crystal & symmetry & case & functional & remark & result \\
\hline
a-InGaZnO$_{4}$ model prepared by cooling at 270 K/ps & - & O atom (bonded to 3 In; 3.01 Å from the defect) at an O vacancy with one H 2.3 Å away (charge -1; as H on metal; the missing O was bonded to 2 In and 2 Zn; the metals nearest to the vacant site are Zn at 1.6 Å, In at 1.8 Å, Zn at 1.9 Å, In at 2.3 Å and Ga at 3.4 Å) & DFT (r2SCAN) & such values missed their lab check; a learned potential made the glass; it may ionize in a larger cell; metals trap two of the electrons, and in HSE06 such forms are almost never as stable as charge +1 & electric quadrupole coupling constant C_Q of the O-17 nucleus 6.34 MHz; EFG asymmetry parameter η 0.51 \\
aqueous acid attack by H$_{3}$O⁺ on cluster-modeled TiO$_{2}$ (Ti(OH)$_{3}$-OTi(OH)$_{3}$) with hydrolytic Ti-O bond rupture & - & 4 additional explicit water molecules, 1 M etchant, hydrolysis & ωB97M-V/SMD//B3LYP-D4 & this method missed its lab check; includes the metal's uptake of water; the metal may hold too few waters; forms with a further bridge, which can be much lower, were left out & free energy of the pre-reaction complex with respect to the isolated reactants at 25 °C -33.5 kJ mol⁻¹; relative Gibbs free energy of the Ti–O cleavage TS at 25 °C (separated reactants = 0) 17.6 kJ mol⁻¹; ΔG$_{PC}$ relative to isolated reactants (T = 25 °C) -3.0 kJ mol⁻¹ \\
cubic Y$_{2}$O$_{3}$ & Ia$\bar{3}$ & Al$_{\mathrm{Y}}$ defect, 6-coordinate Y site, mean Y–O bond length 2.28 Å, spin-only moments 1 μB (charge +1) and 0 μB (charge 0) & hybrid DFT (HSE06) & the carrier changes its orbital on the way; such barriers missed their lab check, and real ones can be far lower & classical activation energy for electron capture at charge +1, from the CC diagram 2.45 eV \\
polar orthorhombic (Pca21) HfO2 with Sc on 6.25% of the cation sites and compensating vacancies on 1.56% of the O sites & - & (001) film at -1% biaxial strain, one quasi-random Hf30Sc2O63 cell, lowest unconstrained path found for polarization reversal in 32 formula units & r2SCAN+rVV10 & - & average volume per cation in the transition-state structure 32.79 Å^3; computed VBM–CBM gap (at the transition state) 4.08 eV \\
α-cristobalite SiO$_{2}$(101) with 4.9 ≡Si-OH per nm² (one OH per surface Si bearing it) & - & etch step (*CH2)(*O)2SiF + HF(g) + NH3(g) → (*O)2SiF2 + *CH3 + NH3(g) (HF breaking the Si-C back bond, with NH3 as the proton's relay; CH2 in place of one of the site's O neighbours), surface unit cell of 1.63 nm² & RPBE//r2SCAN+rVV10 & r2SCAN+rVV10 missed its lab check on barriers & reaction barrier with respect to the adsorbed reactant 2.57 eV; saddle-point energy relative to the separated reactants 1.65 eV; reverse activation barrier relative to the adsorbed products 1.69 eV \\
wet chemical oxidation of the Ge-Si bond in SiGe (cluster model GeH$_{3}$-SiH$_{3}$) by aqueous H$_{2}$SO$_{5}$ & - & 3 additional explicit water molecules, 1 M preassociated etchant, single-step oxidation & ωB97M-V/SMD//B3LYP-D4 & this method missed its lab check & ΔE$_{elec}$ of the reactant complex vs. separated reactants -19.2 kJ mol⁻¹; electronic energy of the transition state relative to the separated reactants (Ge-O forms, Si-O forms, Ge-Si breaks, O-O breaks and 2 H transfers) 90.1 kJ/mol; product complex (PC) electronic energy relative to infinitely separated reactants -475.8 kJ mol⁻¹ \\
Bi$_{3}$SbTe$_{6}$ & R$\bar{3}$m & H$_{\mathrm{i}}$ defect, atomically ordered alloy & r2SCAN+rVV10 & - & r$_{min}$(H–Te), charge state q = +1 1.77 Å; r$_{min}$(H–Sb), charge state q = -1 1.74 Å \\
O adatom on free-standing monolayer MoSi$_{2}$N$_{4}$ & - & - & dielectric-dependent range-separated hybrid r2SCAN & a charge is only barely stable; such values missed their lab check & transition level ε(+1/0) measured from the VBM 0.12 eV; transition level ε(+1/0) measured down from the CBM 2.73 eV; absolute (+1/0) transition level (vacuum level = 0) -5.91 eV \\
4H-SiC & P63mc & O on C's site next to Ti on Si's site, in its lowest form at each charge & hybrid DFT (HSE06) & not checked against measurements & Fermi level above E$_{V}$ at which the stable charge state changes between +2 and +1, for a hydrostatic volume change of -1.5% 1.592 eV; Fermi level above E$_{V}$ at which the stable charge state changes between +2 and +1, for a hydrostatic volume change of +1.5% 1.535 eV; CTL (+2/+1) referenced to the valence band edge, -2% in-plane biaxial strain on (001) 1.595 eV; CTL (+2/+1) referenced to the valence band edge, +2% in-plane biaxial strain on (001) 1.373 eV; (+2/+1) charge transition level above the VBM at -1% strain under uniaxial stress along [100], most favorable defect orientation 1.535 eV; (+2/+1) charge transition level above the VBM at +1% strain under uniaxial stress along [100], most favorable defect orientation 1.514 eV \\
β-Si$_{3}$N$_{4}$(0001) (NH$_{2}$: 6.0/nm², NH: 6.0/nm²) & - & reaction Ga-N-H* + SiH2I2 → Ga-N-SiH2I* + HI (next cycle's ligand exchange; following N-H* + GaMe3 → N-GaMe2* + CH4 and then N-GaMe2* + NH3 → N-GaMe(NH2)* + CH4 and then N-GaMe(NH2)* + NH3 → N-Ga(NH2)2* + CH4; the grafted Ga is bonded to one N and one NH2 of the surface), 1.50 nm² surface cell & HSE06-D3(BJ)//r2SCAN+rVV10 & not checked against measurements & pre-reaction adsorption energy (negative = energetically favorable) -1.90 eV; ΔE from infinitely separated reactants to infinitely separated products -0.19 eV; E$_{rxn}$ at the preferred site among those considered (non-interacting reactants to non-interacting products) -0.40 eV; reaction energy ΔE from non-interacting reactants to adsorbed products, desorption not included -1.85 eV; ΔE$_{des}$ (gaseous product) 1.66 eV \\
single Ni adatom on a MoSe$_{2}$ monolayer & - & - & DFT (PBEsol) & the same calculation in r2SCAN+rVV10 missed its lab check on barriers & adatom migration barrier for hopping in the most favorable direction 0.962 eV \\
monolayer SnSiSe$_{2}$ in the SnS structure, Si and Se on top, Sn and Se at the bottom & - & high-symmetry nonpolar form, relaxed lattice & DFT (PBEsol) & not checked against measurements; the gap closes away from the polar form, so it's sensitive to the k-mesh & total energy with respect to the polar structure 90.77 meV per 4-atom cell \\
O vacancy plus F close to the interface between monoclinic-phase HfO$_{2}$(001) and amorphous SiO$_{2}$ & - & distance to interface 2 = 0.5 Å, in m-HfO$_{2}$ & HISS & one site in one model; one charge is only metastable; includes a wider rearrangement of the stack; the same calculation in HSE06 missed its lab check & (-2/-3) charge transition level above the VBM of monoclinic HfO$_{2}$ 7.03 eV \\
OH/H-terminated Ge(100)-(2×1) (one of each per dimer, all OH on the same side of the dimer row) & - & band of the O-H stretch of weakly hydrogen-bonded OH bonded to Ge (2 modes per cell) at the reacting site after the step O-H* + SiMe3(NMe2) → O-SiMe3* + HNMe2, 1.3 nm² supercell & rev-vdW-DF2 & not checked against measurements; the product may have lower forms & out-of-plane IR intensity per cell 18 km/mol \\
(2×2)-O_fcc/Ir(111) at θ_O = 0.25 & - & surface Ir atom (bonded to 9 Ir, and to N of the adsorbate; 1.1 Å below the adsorbate-free surface's top heavy atom) beside reacted SiH3(NEt2) (split into C4H11NSi (on Ir and O), OH (with O from the slab, with no bond to the surface) and H (on Ir)), θ = 0.98 nm⁻² & r2SCAN+rVV10 & other products may be lower & lower end of the Ir–Ir bond-length range 2.68 Å; largest bond length d(Ir–Ir) 2.77 Å; distance from surface Ir to the bonded N atom of the adsorbate 2.24 Å \\
aqueous reaction SiF3(C≡CH) + H2O → C2H2 + SiF3(OH) & - & in pure water, 1 M undissociated molecules, continuum solvation only & LC-ωPBE-D3(BJ)/SMD//B3LYP-D4 & checked against only a few measurements & reaction free energy at 25 °C -72.9 kJ mol⁻¹ \\